Relaxed structures from a DFT study of these cases:
- B on Si's site with added H near the interface of nitrided SiO2 on 4H-SiC(11-20)
- B on Si's site near the interface of nitrided SiO2 on 4H-SiC(11-20)

They can include metastable forms and reference structures, such as a clean host or a free molecule. Learned potentials proposed many of the starting structures, and made any amorphous part.

A periodic cell (BC68H5N12O60Si106, charge -2), relaxed in r2SCAN:
252
Lattice="10.6618 0 0 0 10.0772 0 0.2082 1.0451 27.3764" pbc="T T T"
Si 2.651 0.173 0.609
C 2.735 2.13 0.552
Si 0.959 2.877 0.638
Si 8.026 0.397 0.738
Si 9.968 5.386 0.693
Si 6.208 7.812 0.73
C 6.316 9.684 0.702
Si 6.277 2.851 0.782
N 0.893 4.643 0.842
Si 4.599 5.283 0.785
Si 0.945 7.842 0.789
N 1.02 9.606 0.845
N 7.866 2.149 0.892
N 6.226 4.606 0.887
N 4.632 7.037 0.906
N 10.017 7.137 0.893
C 0.05 2.123 2.117
C 8.946 4.667 2.112
C 3.634 9.658 2.121
Si 0.085 0.236 2.179
Si 5.388 0.262 2.207
C 5.355 2.143 2.232
Si 3.593 2.743 2.202
Si 8.922 2.778 2.178
C 3.595 4.637 2.214
Si 1.832 5.272 2.212
Si 7.177 5.279 2.202
C 1.885 7.15 2.222
C 7.215 7.168 2.159
Si 3.652 7.754 2.225
Si 8.99 7.797 2.191
C 8.976 9.695 2.151
Si 2.727 0.209 3.714
Si 8.083 0.245 3.736
C 2.697 2.112 3.712
C 8.067 2.146 3.733
Si 0.918 2.754 3.721
C 0.948 4.642 3.742
Si 9.834 5.27 3.728
C 0.947 9.683 3.739
C 6.298 9.687 3.73
Si 6.28 2.763 3.756
C 6.299 4.656 3.754
Si 4.503 5.274 3.768
C 4.528 7.171 3.77
C 9.84 7.177 3.754
Si 0.971 7.794 3.764
Si 6.306 7.796 3.751
Si 0.065 0.239 5.28
Si 5.398 0.234 5.274
C 0.051 2.127 5.261
C 5.385 2.129 5.27
Si 3.604 2.751 5.272
Si 8.946 2.759 5.273
C 3.614 4.638 5.282
C 8.947 4.645 5.267
Si 1.839 5.268 5.283
Si 7.175 5.282 5.299
C 1.846 7.165 5.296
C 7.181 7.172 5.287
Si 3.624 7.795 5.294
Si 8.954 7.796 5.296
C 3.621 9.681 5.261
C 8.953 9.683 5.272
C 2.713 2.126 6.802
C 8.048 2.132 6.807
Si 0.943 2.752 6.8
Si 6.266 2.761 6.815
C 0.948 4.64 6.817
C 6.28 4.645 6.82
Si 4.503 5.262 6.822
Si 9.832 5.279 6.819
C 4.507 7.164 6.833
C 9.841 7.167 6.827
Si 0.953 7.792 6.831
Si 6.285 7.795 6.829
C 0.951 9.678 6.826
C 6.281 9.681 6.812
Si 2.725 10.313 6.81
Si 8.056 10.311 6.812
C 5.376 2.129 8.34
C 10.712 2.126 8.337
Si 3.606 2.756 8.34
C 8.943 4.64 8.347
Si 5.386 10.314 8.341
Si 8.936 2.757 8.354
C 3.607 4.641 8.354
Si 1.834 5.276 8.359
Si 7.172 5.271 8.354
C 1.839 7.167 8.361
C 7.171 7.164 8.373
Si 3.615 7.793 8.367
Si 8.945 7.791 8.356
C 3.61 9.681 8.35
C 8.945 9.679 8.35
Si 10.718 10.311 8.361
C 2.707 2.129 9.89
C 8.034 2.124 9.886
Si 0.923 2.753 9.884
Si 6.264 2.757 9.869
C 0.939 4.636 9.888
C 6.273 4.647 9.896
Si 4.495 5.28 9.889
Si 9.822 5.253 9.885
C 4.511 7.17 9.9
C 9.826 7.155 9.901
Si 0.95 7.787 9.893
Si 6.285 7.79 9.917
C 0.944 9.676 9.918
C 6.277 9.676 9.87
Si 2.72 10.308 9.892
Si 8.05 10.31 9.881
C 5.377 2.125 11.402
C 10.696 2.119 11.424
Si 8.914 2.739 11.423
Si 3.593 2.762 11.433
C 8.908 4.634 11.433
C 3.621 4.651 11.425
Si 1.84 5.257 11.405
Si 7.133 5.309 11.443
C 1.855 7.164 11.418
Si 3.655 7.791 11.445
Si 8.924 7.792 11.421
C 3.604 9.687 11.439
C 8.94 9.679 11.424
Si 5.401 10.29 11.399
C 7.121 7.21 11.514
Si 10.71 10.3 11.454
B 6.266 7.829 12.829
Si 9.83 5.27 12.929
C 6.286 9.569 12.914
C 2.661 2.133 13.019
C 8.004 2.095 13.011
Si 0.889 2.718 12.977
Si 6.239 2.741 12.95
C 0.922 4.621 12.963
C 6.254 4.625 13
Si 4.501 5.304 12.962
C 4.674 7.201 12.984
C 9.877 7.155 12.952
Si 1.006 7.779 12.961
Si 2.703 10.325 12.979
Si 8.033 10.257 12.964
C 0.947 9.666 13.074
N 5.235 2.091 14.247
N 2.057 7.092 14.219
N 7.245 7.201 14.242
N 10.567 2.006 14.309
N 3.501 4.623 14.298
N 9.002 9.582 14.336
Si 5.351 10.388 14.306
Si 3.659 2.861 14.42
Si 7.227 5.336 14.389
Si 1.888 5.362 14.383
Si 3.65 7.808 14.412
Si 8.956 7.84 14.385
Si 8.969 2.743 14.497
C 8.978 4.655 14.523
C 3.646 9.667 14.455
Si 10.594 10.334 14.529
H 6.728 7.548 15.054
H 3.148 10.014 15.369
O 6.323 10.011 15.558
O 0.9 5.178 15.711
O 9.574 7.107 15.735
H 8.397 2.263 15.778
O 6.456 5.054 15.792
Si 9.956 5.496 15.874
O 4.257 7.343 15.877
O 3.153 2.526 15.97
O 0.424 9.909 16.074
O 4.144 4.702 17.119
Si 6.372 10.015 17.136
Si 5.723 5.085 17.205
Si 3.332 3.327 17.371
O 9.526 5.068 17.389
Si 4.617 7.618 17.417
O 7.747 9.333 17.585
O 6.409 1.429 17.709
O 5.12 9.138 17.66
Si 0.513 9.991 17.693
O 5.809 6.584 17.805
O 0.36 1.457 18.129
O 1.902 3.575 18.064
O 6.409 4.011 18.198
O 1.936 9.477 18.279
O 3.377 7.357 18.423
O 4.221 2.516 18.478
O 10.067 9.15 18.554
Si 5.83 2.577 18.658
Si 0.94 2.674 18.999
Si 9.866 5.038 18.959
Si 8.515 9.285 18.994
O 0.424 6.064 19.295
Si 2.724 8.526 19.326
O 10.324 3.561 19.435
O 7.88 8.032 19.794
O 8.614 5.502 19.894
O 8.264 10.597 19.925
O 3.933 9.303 20.061
O 6.311 2.337 20.169
O 1.801 2.173 20.272
O 1.775 7.917 20.492
Si 0.65 6.793 20.726
Si 8.427 6.87 20.762
Si 7.201 1.221 20.933
O 9.894 7.413 21.221
O 6.139 10.165 21.43
Si 4.557 9.786 21.465
Si 2.346 1.845 21.744
O 3.745 1.053 21.814
O 1.026 5.711 21.877
O 7.463 6.631 22.025
O 8.043 1.982 22.092
O 1.184 0.971 22.467
O 4.316 8.599 22.532
O 2.652 3.172 22.623
O 9.685 4.114 22.632
O 7.005 4.23 22.93
Si 8.325 3.283 23.03
Si 0.18 5.159 23.153
Si 6.844 5.807 23.295
O 5.306 6.317 23.544
Si 4.945 7.895 23.846
O 10.171 6.371 23.952
O 6.402 8.534 24.054
Si 1.028 10.847 24.07
Si 2.327 3.403 24.198
O 1.213 4.558 24.226
O 10.134 10.733 24.416
O 1.915 9.593 24.52
O 8.582 2.787 24.552
O 7.699 5.99 24.663
O 1.648 2.07 24.807
O 8.891 8.266 25.034
O 7.565 10.527 24.991
O 3.612 3.756 25.083
Si 9.109 6.667 25.122
O 4.004 8.229 25.123
Si 8.897 1.336 25.195
Si 7.436 8.94 25.207
Si 2.852 9.181 25.782
Si 4.057 3.997 26.63
O 9.563 6.128 26.568
O 6.912 8.401 26.622
O 3.403 10.501 26.598
O 9.175 1.313 26.77
O 5.613 3.479 26.811
H 0.434 3.617 26.769
O 4.13 5.629 26.831
O 1.888 8.372 26.79
H 5.979 11.076 27.192

A periodic cell (BC68H5N12O60Si106, charge +1, net moment 1 μB), relaxed in r2SCAN:
252
Lattice="10.6618 0 0 0 10.0772 0 0.2082 1.0451 27.3764" pbc="T T T"
Si 2.635 0.17 0.589
C 2.724 2.13 0.559
Si 0.949 2.88 0.629
Si 8.018 0.401 0.717
Si 9.95 5.386 0.673
Si 6.198 7.816 0.705
C 6.304 9.689 0.699
Si 6.268 2.854 0.775
Si 4.587 5.287 0.771
Si 0.935 7.841 0.765
N 7.852 2.151 0.909
N 0.875 4.642 0.853
N 6.211 4.606 0.898
N 4.625 7.038 0.908
N 10.01 7.136 0.9
N 1.006 9.604 0.852
C 0.041 2.128 2.132
C 8.934 4.668 2.123
C 3.618 9.659 2.127
Si 0.074 0.239 2.164
Si 5.376 0.264 2.192
C 5.348 2.147 2.244
Si 3.581 2.744 2.194
Si 8.911 2.778 2.17
C 3.582 4.642 2.219
Si 1.818 5.273 2.197
Si 7.164 5.285 2.193
C 1.874 7.154 2.22
C 7.204 7.172 2.155
Si 3.645 7.753 2.202
Si 8.979 7.8 2.176
C 8.962 9.701 2.155
Si 2.721 0.219 3.704
Si 8.07 0.248 3.727
C 2.694 2.118 3.726
C 8.064 2.151 3.75
Si 0.916 2.752 3.717
C 0.934 4.644 3.749
Si 9.819 5.283 3.721
Si 6.299 7.799 3.73
C 0.939 9.686 3.741
C 6.286 9.691 3.728
Si 6.269 2.768 3.758
C 6.285 4.661 3.76
Si 4.492 5.274 3.757
C 4.517 7.175 3.767
C 9.83 7.183 3.751
Si 0.958 7.794 3.751
Si 0.062 0.239 5.279
Si 5.397 0.239 5.269
C 0.05 2.133 5.276
C 5.382 2.134 5.29
Si 3.596 2.751 5.272
Si 8.934 2.762 5.286
C 3.605 4.64 5.291
C 8.94 4.651 5.275
Si 1.823 5.273 5.283
Si 7.16 5.284 5.29
C 1.841 7.169 5.291
C 7.174 7.177 5.284
Si 3.622 7.797 5.289
Si 8.951 7.801 5.285
C 3.614 9.685 5.265
C 8.945 9.688 5.277
C 2.717 2.132 6.822
C 8.05 2.136 6.83
Si 0.935 2.757 6.818
Si 6.266 2.761 6.825
C 0.943 4.644 6.827
C 6.277 4.65 6.832
Si 4.491 5.277 6.827
Si 9.825 5.28 6.818
C 4.503 7.172 6.833
C 9.835 7.173 6.827
Si 0.953 7.797 6.825
Si 6.283 7.8 6.826
C 0.947 9.684 6.83
C 6.277 9.686 6.814
Si 2.726 10.316 6.814
Si 8.058 10.32 6.818
C 5.383 2.137 8.359
C 10.716 2.131 8.363
Si 3.6 2.759 8.369
Si 8.933 2.757 8.37
C 3.609 4.647 8.365
C 8.942 4.644 8.362
Si 1.825 5.277 8.365
Si 7.159 5.282 8.37
C 1.837 7.171 8.362
C 7.171 7.172 8.372
Si 3.619 7.8 8.372
Si 8.95 7.797 8.366
C 3.61 9.688 8.361
C 8.946 9.684 8.359
Si 0.063 10.316 8.376
Si 5.392 10.319 8.354
C 2.715 2.134 9.917
C 8.046 2.132 9.911
Si 0.931 2.753 9.91
Si 6.264 2.761 9.9
C 0.942 4.642 9.903
C 6.277 4.653 9.909
Si 4.496 5.283 9.902
Si 9.819 5.273 9.907
C 4.512 7.176 9.905
C 9.83 7.167 9.906
Si 0.958 7.794 9.908
Si 6.292 7.799 9.929
C 0.948 9.682 9.927
C 6.281 9.684 9.879
Si 2.73 10.315 9.917
Si 8.059 10.316 9.904
C 5.387 2.132 11.426
C 10.708 2.128 11.448
C 8.922 4.641 11.449
C 3.629 4.658 11.44
Si 1.841 5.267 11.437
C 1.863 7.173 11.424
Si 8.935 7.801 11.443
C 8.947 9.686 11.438
Si 5.413 10.296 11.43
Si 8.916 2.741 11.467
Si 3.598 2.763 11.465
Si 7.141 5.31 11.457
C 7.13 7.213 11.518
Si 3.667 7.798 11.471
C 3.613 9.693 11.456
Si 10.722 10.307 11.485
B 6.284 7.831 12.862
C 6.298 9.575 12.929
C 2.675 2.143 13.043
C 8.017 2.102 13.036
Si 0.899 2.722 13.018
Si 6.254 2.747 12.98
C 0.94 4.625 12.982
C 6.27 4.637 13.013
Si 4.508 5.321 12.996
Si 9.85 5.274 12.957
C 4.685 7.212 12.994
C 9.885 7.162 12.964
Si 1.018 7.788 12.985
Si 2.716 10.334 13.011
Si 8.044 10.264 12.999
C 0.955 9.676 13.083
N 2.075 7.1 14.219
N 7.245 7.21 14.242
N 10.577 2.01 14.329
N 5.245 2.104 14.257
N 3.516 4.627 14.307
N 9.017 9.586 14.342
Si 5.369 10.398 14.343
Si 7.224 5.338 14.438
Si 1.905 5.372 14.413
Si 3.666 7.819 14.444
Si 8.963 7.847 14.414
Si 8.985 2.751 14.532
Si 3.668 2.865 14.471
C 8.985 4.669 14.536
C 3.66 9.678 14.474
Si 10.609 10.337 14.572
H 6.733 7.551 15.062
H 3.167 10.018 15.394
O 6.354 10.025 15.568
O 0.905 5.192 15.714
O 9.58 7.113 15.747
H 8.404 2.267 15.802
O 6.45 5.034 15.811
Si 9.963 5.505 15.918
O 4.279 7.337 15.879
O 3.158 2.529 15.995
O 0.443 9.892 16.081
O 4.148 4.696 17.125
Si 5.724 5.078 17.245
Si 6.386 10.02 17.161
Si 3.334 3.326 17.417
O 9.523 5.055 17.403
Si 4.626 7.618 17.437
O 5.118 9.144 17.639
O 7.758 9.329 17.593
O 6.41 1.439 17.708
Si 0.523 9.981 17.721
O 5.825 6.587 17.803
O 0.363 1.455 18.108
O 1.893 3.573 18.071
O 6.417 4.007 18.222
O 1.949 9.469 18.282
O 3.377 7.349 18.415
O 4.229 2.515 18.505
O 10.072 9.136 18.556
Si 5.84 2.57 18.691
Si 0.931 2.661 19.006
Si 9.858 5.022 18.989
Si 8.522 9.272 19.013
O 0.417 6.047 19.304
Si 2.728 8.512 19.338
O 10.31 3.538 19.438
O 7.88 8.015 19.794
O 8.6 5.486 19.904
O 8.27 10.584 19.936
O 3.95 9.277 20.06
O 6.324 2.321 20.191
O 1.799 2.146 20.262
O 1.772 7.906 20.493
Si 0.648 6.782 20.736
Si 8.42 6.858 20.773
Si 7.209 1.199 20.956
O 9.889 7.395 21.231
O 6.144 10.145 21.444
Si 4.561 9.769 21.469
Si 2.345 1.824 21.735
O 3.74 1.032 21.812
O 1.031 5.7 21.885
O 7.454 6.621 22.035
O 8.051 1.956 22.116
O 1.176 0.96 22.464
O 4.304 8.586 22.541
O 2.646 3.156 22.613
O 9.682 4.106 22.636
O 7 4.211 22.94
Si 8.325 3.271 23.033
Si 0.181 5.145 23.154
Si 6.834 5.788 23.294
O 5.3 6.3 23.561
Si 4.943 7.879 23.841
O 10.18 6.356 23.967
O 6.397 8.527 24.055
Si 1.025 10.834 24.06
Si 2.317 3.383 24.18
O 1.207 4.537 24.236
O 10.138 10.71 24.435
O 1.912 9.579 24.52
O 8.588 2.782 24.564
O 7.688 5.977 24.669
O 1.652 2.051 24.812
O 8.892 8.253 25.05
O 7.563 10.519 25.024
O 3.603 3.739 25.08
Si 9.098 6.652 25.107
O 4.016 8.218 25.14
Si 8.9 1.329 25.188
Si 7.437 8.928 25.194
Si 2.854 9.167 25.763
Si 4.045 3.991 26.607
O 9.537 6.118 26.577
O 6.912 8.392 26.624
O 3.395 10.487 26.613
O 9.178 1.32 26.778
O 5.597 3.473 26.828
H 0.408 3.612 26.776
O 4.111 5.619 26.843
O 1.893 8.365 26.795
H 5.974 11.079 27.182

A periodic cell (BC68H5N12O60Si106, charge +1, net moment 1 μB), relaxed in r2SCAN:
252
Lattice="10.6618 0 0 0 10.0772 0 0.2082 1.0451 27.3764" pbc="T T T"
Si 2.631 0.17 0.597
C 2.721 2.128 0.562
Si 0.946 2.877 0.633
Si 8.014 0.397 0.724
Si 9.948 5.384 0.675
Si 6.193 7.813 0.708
C 6.301 9.686 0.702
Si 6.265 2.849 0.778
Si 4.585 5.283 0.774
Si 0.932 7.84 0.768
N 7.851 2.147 0.909
N 0.873 4.64 0.851
N 6.209 4.602 0.896
N 4.621 7.034 0.909
N 10.007 7.133 0.9
N 1.003 9.602 0.854
C 0.04 2.124 2.134
C 8.932 4.663 2.122
C 3.616 9.655 2.13
Si 0.072 0.235 2.17
Si 5.373 0.259 2.198
C 5.346 2.142 2.245
Si 3.581 2.74 2.199
Si 8.91 2.773 2.172
C 3.58 4.637 2.219
Si 1.817 5.269 2.199
Si 7.163 5.28 2.193
C 1.871 7.15 2.22
C 7.202 7.167 2.151
Si 3.642 7.749 2.206
Si 8.977 7.795 2.177
C 8.96 9.696 2.158
Si 2.718 0.213 3.709
Si 8.067 0.243 3.732
C 2.693 2.112 3.728
Si 0.917 2.747 3.719
C 0.933 4.639 3.748
Si 9.82 5.277 3.72
C 9.828 7.178 3.75
Si 6.296 7.793 3.728
C 0.937 9.681 3.743
C 6.285 9.685 3.731
C 8.062 2.145 3.751
Si 6.27 2.761 3.759
C 6.283 4.655 3.758
Si 4.493 5.269 3.758
C 4.515 7.17 3.768
Si 0.955 7.788 3.751
Si 0.059 0.233 5.281
Si 5.392 0.232 5.27
C 0.05 2.127 5.278
C 5.38 2.127 5.29
Si 3.599 2.744 5.272
Si 8.938 2.754 5.284
C 3.603 4.634 5.291
C 8.938 4.644 5.273
Si 1.826 5.266 5.28
Si 7.163 5.275 5.284
C 1.84 7.164 5.29
C 7.174 7.17 5.276
Si 3.618 7.79 5.288
Si 8.949 7.793 5.281
C 3.612 9.679 5.269
C 8.944 9.681 5.282
C 2.716 2.126 6.825
C 8.048 2.127 6.83
Si 0.941 2.75 6.813
Si 6.27 2.751 6.819
C 0.942 4.638 6.826
C 6.274 4.64 6.825
Si 4.497 5.268 6.821
Si 9.831 5.271 6.81
C 4.504 7.166 6.833
C 9.837 7.165 6.822
Si 0.951 7.789 6.819
Si 6.278 7.791 6.805
C 0.946 9.678 6.833
C 6.276 9.678 6.819
Si 2.722 10.31 6.814
Si 8.053 10.311 6.816
C 7.175 7.16 8.344
Si 8.952 7.784 8.35
Si 5.384 10.31 8.348
C 5.379 2.122 8.356
C 10.716 2.125 8.363
Si 8.938 2.747 8.36
Si 3.605 2.752 8.362
C 3.608 4.64 8.365
C 8.94 4.636 8.359
Si 1.833 5.269 8.354
Si 7.163 5.264 8.353
C 1.844 7.165 8.357
Si 3.617 7.791 8.364
C 3.608 9.68 8.368
C 8.945 9.673 8.367
Si 10.722 10.309 8.37
C 2.716 2.132 9.922
C 8.044 2.117 9.909
Si 0.938 2.748 9.898
Si 6.261 2.735 9.886
C 0.945 4.636 9.901
C 6.268 4.62 9.889
Si 4.5 5.271 9.894
Si 9.831 5.259 9.89
C 4.512 7.17 9.913
C 9.863 7.158 9.884
Si 0.979 7.788 9.893
Si 6.274 7.796 9.871
C 0.948 9.678 9.934
C 6.275 9.676 9.893
Si 2.725 10.312 9.911
Si 8.052 10.304 9.891
C 7.273 7.097 11.27
C 5.383 2.112 11.431
C 10.708 2.122 11.446
Si 8.923 2.728 11.447
C 8.932 4.615 11.441
C 3.627 4.664 11.446
Si 7.153 5.243 11.414
Si 1.842 5.266 11.426
C 1.873 7.174 11.431
Si 8.988 7.787 11.406
Si 5.388 10.274 11.434
Si 3.599 2.762 11.46
Si 3.674 7.799 11.475
C 3.599 9.689 11.47
C 8.946 9.673 11.458
Si 10.723 10.31 11.474
Si 9.841 5.266 12.944
C 9.896 7.17 12.949
Si 7.993 10.284 12.936
C 8 2.098 13.028
Si 0.898 2.733 13
Si 6.236 2.757 12.969
C 0.932 4.63 12.979
C 6.256 4.64 12.988
Si 4.501 5.319 13.001
C 4.677 7.222 13.046
Si 1.018 7.782 12.979
C 6.269 9.561 12.986
Si 2.713 10.341 13.018
C 2.667 2.146 13.051
C 0.94 9.674 13.097
B 6.158 7.905 13.276
N 7.217 7.201 14.103
N 2.047 7.107 14.233
N 10.568 2.022 14.325
N 5.23 2.13 14.263
N 3.498 4.635 14.313
Si 1.885 5.375 14.414
Si 7.179 5.404 14.403
Si 8.871 7.739 14.361
N 8.963 9.586 14.409
Si 5.348 10.444 14.383
Si 8.966 2.77 14.515
Si 3.648 2.881 14.479
C 8.953 4.68 14.522
Si 3.622 7.825 14.488
C 3.649 9.691 14.506
Si 10.677 10.374 14.579
H 8.411 9.855 15.237
H 3.142 10.042 15.415
O 6.389 10.119 15.588
O 0.875 5.2 15.709
O 9.504 7.095 15.723
H 8.402 2.251 15.784
O 6.427 5.032 15.778
Si 9.928 5.493 15.911
O 4.194 7.325 15.92
O 3.151 2.538 16.008
O 0.407 9.912 16.098
O 4.145 4.71 17.122
Si 5.726 5.084 17.222
Si 6.374 10.037 17.188
Si 3.328 3.349 17.427
O 9.506 5.058 17.403
Si 4.622 7.606 17.451
O 5.118 9.138 17.62
O 7.779 9.375 17.576
Si 0.529 9.997 17.748
O 6.381 1.437 17.766
O 5.832 6.588 17.793
O 0.38 1.472 18.118
O 1.885 3.6 18.075
O 6.418 4.013 18.201
O 1.955 9.458 18.267
O 4.216 2.548 18.528
O 3.4 7.349 18.466
O 10.07 9.158 18.571
Si 5.827 2.6 18.719
Si 0.933 2.688 19.02
Si 9.847 5.04 18.991
Si 8.517 9.298 19.021
O 0.404 6.069 19.301
O 10.303 3.556 19.44
Si 2.732 8.524 19.355
O 7.864 8.035 19.778
O 8.586 5.507 19.898
O 8.256 10.611 19.934
O 3.94 9.32 20.061
O 6.324 2.368 20.216
O 1.802 2.17 20.27
O 1.757 7.931 20.498
Si 0.633 6.803 20.737
Si 8.404 6.879 20.767
Si 7.205 1.23 20.968
O 9.872 7.423 21.217
O 6.138 10.171 21.439
Si 4.555 9.795 21.478
Si 2.341 1.845 21.75
O 3.74 1.059 21.826
O 1.014 5.721 21.881
O 7.438 6.641 22.026
O 8.056 1.974 22.124
O 1.172 0.974 22.464
O 4.302 8.6 22.533
O 2.634 3.18 22.619
O 9.683 4.119 22.646
O 7.002 4.23 22.934
Si 8.325 3.289 23.047
Si 0.177 5.166 23.162
Si 6.828 5.805 23.293
O 5.292 6.314 23.553
Si 4.935 7.892 23.84
O 10.169 6.38 23.962
O 6.39 8.54 24.049
Si 1.012 10.85 24.064
Si 2.309 3.403 24.191
O 1.21 4.569 24.241
O 10.123 10.726 24.424
O 1.903 9.598 24.522
O 8.578 2.797 24.575
O 7.684 5.996 24.664
O 1.63 2.073 24.81
O 7.551 10.533 25.018
O 3.6 3.741 25.084
Si 9.093 6.67 25.112
O 4.003 8.23 25.13
O 8.883 8.27 25.05
Si 8.889 1.338 25.193
Si 7.426 8.942 25.195
Si 2.844 9.178 25.766
Si 4.043 3.99 26.615
O 9.536 6.125 26.573
O 6.897 8.397 26.617
O 3.39 10.494 26.613
O 9.172 1.313 26.779
O 5.594 3.469 26.828
H 0.407 3.611 26.778
O 4.11 5.618 26.843
O 1.885 8.369 26.792
H 5.969 11.079 27.189
